1. migration of the complex of substitutional Cu and a vacancy on Rh sites along the Σ3 (112) symmetric tilt grain boundary about [1-10] in CsCl-structured RhAl: GGA-PBEsol (remark: not checked against measurements) segregation energy from the same defect in bulk RhAl (negative if bound) -0.83 eV